Ti-substituted Pbca Hf0.5Zr0.5O2 (antipolar orthorhombic), Ti/(all cations) = 12.5%, in-plane lattice fixed to the polar phase's (001) plane at -2% biaxial strain, most stable orientation of this phase, one Hf14Zr14Ti4O64 special quasirandom structure by r2SCAN+rVV10 → mean Bader charge of Ti 2.35 e, mean Bader charge of Hf 2.73 e, mean Bader charge of Zr 2.69 e, mean Bader charge of O -1.33 e